Simulation summary

## monoclinic ZrO2, cobalt interstitial
DD-RSH-CAM results
remark: a lower state may be missing; this method missed its lab check
lowest stable charge: -1 e

## hydroxylated α-cristobalite SiO2(101) (single silanols, 4.9 OH/nm²), C atom (in C4H10AlO4; bonded to 3 H and Al) of the adsorbed product of the step O-AlMe(OiPr)* + O3 → O-AlMe(OCMe2-OOOH)* (earlier: AlMe2(OiPr) monomer binds at O-H and loses Me as CH4), areal coverage of 0.61 per square nanometer
PBEsol ΔSCF on r2SCAN+rVV10 geometries results
remark: its lab check passed, but had no case like this; the product may have lower forms
core-level C 1s binding energy (from the vacuum level of the adsorbate-free surface, calibrated to one measured line): 289.01 eV

## amorphous mixed oxide of indium, gallium and zinc in the atomic proportions 5:1:6, O atom (neighbours Ga at 1.80 Å (which has 3 O), Zn at 2.10 Å (4 O), In at 2.32 Å (6 O), In at 2.34 Å (6 O); 2.58 Å from the defect) at an O vacancy (charge +1; the missing O was bonded to 1 In, 1 Ga and 2 Zn; nearest metals Ga at 1.7 Å, Zn at 1.8 Å, Zn at 2.0 Å, In at 2.6 Å and Zn at 3.3 Å)
HSE06 on r2SCAN geometries results
remark: a learned potential made the glass; this form is never the stable one in HSE06
net s spin on the atom (in its PAW sphere): 0.003 electrons
net p spin on the atom (in its PAW sphere): 0.050 electrons

## SiH3SiH2* dissociation to SiH3* + SiH2* on NbSi2(10-12)-Si
harmonic transition-state theory on RPBE//rev-vdW-DF2 results
remark: the surface itself rearranges; the barrier may be far too high, as the path may not begin at the reactant's lowest pose
log10 of the forward rate constant in s⁻¹ (200 °C): 3.8
log10 of the forward rate constant in s⁻¹ (300 °C): 5.5
log10 of the forward rate constant in s⁻¹ (400 °C): 6.7
log10 of the backward rate constant in s⁻¹ (300 °C, per site at unit coverages): 2.2

## ordinary bond between two C atoms close to where SiO2 meets the polar faces of 4H-SiC (interface model 4), 1.1 Å from the SiO2/4H-SiC(0001) Si-face interface (interface 1), on the 4H-SiC side
HSE results
remark: one site in one model; shallow levels aren't counted; the defect moves or rebonds away from this site
stable charge with the Fermi level at the VBM of 4H-SiC: 2 e
stable charge with the Fermi level at the CBM of 4H-SiC: 0.00 e

## clean Ru(0001), surface Ru atom (bonded to 9 Ru, and to Ga of the adsorbate; level with the adsorbate-free surface's top heavy atom; one of 3 alike) beside reacted GaCl3 (split into ClGa (on Ru) and 2 × Cl (on Ru)), areal coverage of 0.99 per square nanometer
PBEsol ΔSCF on r2SCAN+rVV10 geometries results
remark: its lab check passed, but had no case like this; other products may be lower
core-level Ru 3d5/2 binding energy (from the Fermi level, calibrated to one measured line): 279.62 eV
core-level Ru 3d5/2 binding-energy shift (relative to the substrate's own line): -0.37 eV

## HfCp(NMe2)3 adsorbed on a free monolayer of MoS2, with one top S in 16 missing, molecular adsorption, coverage 0.72 nm⁻²
r2SCAN+rVV10 results
remark: the gap nearly closes, so it's sensitive to the cell and method
shortest nonbonded distance from adsorbate H to surface S: 2.75 Å
largest change in Hf-C bond length on adsorption: -0.052 Å
largest change in Hf-N bond length on adsorption: 0.030 Å

## gaseous Hf(CF3)Cl3, name: trichloro(trifluoromethyl)hafnium
ωB97X-D3(BJ) results
zero-point energy: 0.447 eV
lowest harmonic wavenumber: 33 cm-1
highest harmonic wavenumber: 1209 cm-1

## CsCl-type LiAg (space group Pm-3m, No. 221), single-crystalline, (110) top surface, in-plane current with I ⟂ [001], specularity parameter p = 0 at all surfaces
r2SCAN + a Boltzmann size-effect model results
remark: not checked against measurements; its bulk resistivity comes from a calculation that missed its lab check
thin-film resistivity at 295 K (5 nm thick): 16.9 μΩ cm
thin-film resistivity at 295 K (10 nm thick): 13.1 μΩ cm
thin-film resistivity at 295 K (20 nm thick): 10.6 μΩ cm

## amorphous InGaZnO4, O atom (bonded to 2 In and 1 Ga; 3.80 Å from the defect) at an O vacancy (charge 0; the missing O was bonded to 2 In and 1 Zn; nearest metals In at 1.7 Å, In at 2.0 Å, Zn at 2.6 Å, Ga at 3.4 Å and Ga at 3.7 Å)
r²SCAN results
remark: not checked against measurements; a learned potential made the glass; with the core hole its sign may differ
initial-state O 1s binding-energy shift (relative to its element's mean in the defect-free film): -0.52 eV
initial-state O 1s binding-energy shift (relative to the same atom without the defect): -0.02 eV

## hexagonal VSi2 (vanadium silicide) (space group P6222, No. 180)
r²SCAN results
remark: not checked against measurements
bulk ballistic conductance per area at 300 K (along [11-20]): 0.408 ×10¹⁵ S/m²

## diamond (C), nitrogen interstitial, defect charge +1, carrier-phonon scattering not included
PBEsol (partly with r2SCAN force constants) + T-matrix and Boltzmann transport results
remark: the same calculation in r2SCAN missed its lab check on dopants that give free carriers; from a small supercell, whose images affect the defect strongly; the force constants are rough
threshold defect concentration (lowering the lattice thermal conductivity at 300 K by 10%): 1.9e+18 cm⁻³
threshold defect concentration (lowering the lattice thermal conductivity at 300 K by 50%): 2.6e+19 cm⁻³

## reaction GaClBr⁺(g) → GaCl⁺(g) + Br(g)
ωB97M-V//ωB97X-D3(BJ) results
remark: not checked against measurements
dissociation energy at 0 K: 3.32 eV

## pristine TiN(100), reaction toluidine → C7H8N* + H* (by C-H scission, with the H going to the surface's N; toluidine = p-toluidine), 1.16 nm² supercell, gas pressure 10 Pa
transition-state theory on rev-vdW-DF2//r2SCAN+rVV10 results
remark: this method missed its lab check on sticking probabilities; with estimated vibrations
log10 of the rate constant of the reaction from the adsorbed state in s⁻¹ (250 °C): 2.0

## L12 ScGa3, structure optimized with r2SCAN
PBEsol + Boltzmann transport with a constant mean free path results
remark: not checked against measurements
transverse orbital magnetoresistance Δρ/ρ (averaged over three axes, with field times mean free path at 100 T nm): 1.3 %
transverse orbital magnetoresistance Δρ/ρ (averaged over three axes, with field times mean free path at 1000 T nm): 32 %
longitudinal orbital magnetoresistance Δρ/ρ (averaged over three axes, with field times mean free path at 100 T nm): 1.0 %
longitudinal orbital magnetoresistance Δρ/ρ (averaged over three axes, with field times mean free path at 1000 T nm): 20 %

## clean Cu2O(111), ordered monolayer of the phosphonic acid C4H11O3P (R-PO(OH)2 → RPO3H* + H*, R = butyl, H* on a surface anion), coverage 4.84 molecules nm⁻², 3 per surface cell
r2SCAN+rVV10 on rev-vdW-DF2 geometries results
remark: this kind of calculation missed its lab check; such changes were mostly too negative; a non-stoichiometric surface may be more stable; not every molecule is bonded to the surface; protons moved, so the layer isn't quite the equation's product; includes a rearrangement of the surface
change in work function on coating (the step in the vacuum level, with no band bending): -1.31 eV